{"compound": "orthorhombic Lu-Cu compound LuCu", "space_group": "#63", "method": "r²SCAN+rVV10", "incompressibility [GPa]": 83}
{"compound": "orthorhombic magnesium niobium boride MgNbB4(112) slab", "space_group": "#51", "method": "r2SCAN", "electron work function [eV]": 4.29}
{"compound": "Li2BeSi4C8", "space_group": "Imm2", "method": "HSE06, on the structure from r²SCAN, of the electrons alone, at long wavelengths", "Δn (HSE06)": 0.125, "n_HSE06": 2.044}
{"compound": "monoclinic indium sulfide In4S3", "space_group": "#12", "system": "temperature: 600, bands: hse06, carriers: holes, doping: 19", "method": "AMSET without the carriers' screening of phonons (r²SCAN's bands fitted to HSE06's, with spin-orbit coupling)", "Seebeck coefficient calculated with AMSET at 600 K and a hole concentration of 10¹⁹ cm⁻³ [μV/K]": 342, "AMSET power factor S²σ at optimal hole doping at 600 K [μW/(cm K²)]": 2.1, "p-type PF_max (AMSET, best axis, 600 K) [μW/(cm K²)]": 2.5, "ratio of the maximum p-type power factor along the best axis to the worst-axis power factor at the same carrier concentration (AMSET, 600 K)": 2.4, "p-type zT_max at 600 K for an assumed κ_lat": 0.12}
{"compound": "rhombohedral cesium lithium fluoride Cs3LiF4", "space_group": "#167", "method": "r²SCAN+rVV10", "incompressibility [GPa]": 29}
{"compound": "tetragonal K-Pt-Be compound KPt2Be2", "space_group": "#139", "method": "r2SCAN", "modulus of rigidity (G) [GPa]": 31, "tensile modulus [GPa]": 76}
{"compound": "tetragonal Ta-W compound TaW", "space_group": "#129", "method": "r2SCAN", "modulus of rigidity (G) [GPa]": 102, "tensile modulus [GPa]": 270}
{"compound": "CsBr2Cl5", "space_group": "P-1", "system": "(010) surface", "method": "r²SCAN+rVV10", "surface energy [J m-2]": 0.11}
{"compound": "orthorhombic lithium iron rhodium oxide Li2FeRhO4", "space_group": "#74", "method": "r²SCAN+U", "modulus of rigidity (G) [GPa]": 66, "tensile modulus [GPa]": 171}
{"compound": "tetragonal Y-Mn-Co compound YMnCo4(100) slab", "space_group": "#119", "method": "r2SCAN", "electron work function [eV]": 3.44}
{"compound": "monoclinic KTlIn2TeSe3", "space_group": "#5", "system": "temperature: 600, bands: hse06, carriers: electrons, doping: 19", "method": "AMSET without the carriers' screening of phonons (r²SCAN's bands fitted to HSE06's, with spin-orbit coupling)", "μ_n at 600 K from AMSET [cm2/V·s]": 11, "electron drift mobility along the second-best axis at T = 600 K from AMSET [cm2/V·s]": 8, "fraction of electron scattering due to polar phonons in the pure crystal at 600 K [%]": 97, "inverse electron lifetime due to polar phonons in the impurity-free crystal at 600 K [per ps]": 339.3, "μ_e (n = 10¹⁹ cm⁻³, 600 K, AMSET) [cm2/V·s]": 11, "electron conductivity σ_n at 600 K (10¹⁹ electrons/cm³, AMSET) [S/cm]": 18}
{"compound": "hexagonal LaZnGa2AlP4O", "space_group": "#186", "method": "PBEsol", "magnetization M [Bohr magnetons per atom]": 0.00}
{"compound": "rhombohedral molybdenum telluride MoTe2", "space_group": "#166", "method": "r²SCAN+rVV10", "magnetization M [Bohr magnetons per atom]": 0.00}
{"compound": "Co3Be17Al4", "space_group": "P-43m", "method": "r2SCAN", "theoretical energy gap [eV]": 0.00}
{"compound": "beta-FeP4", "space_group": "C2/c", "system": "(131) surface, no spin", "method": "r2SCAN", "surface energy [J m-2]": 1.09}
{"compound": "Ag3In8Ga", "space_group": "C2", "method": "PBEsol", "modulus of rigidity (G) [GPa]": 19, "tensile modulus [GPa]": 51}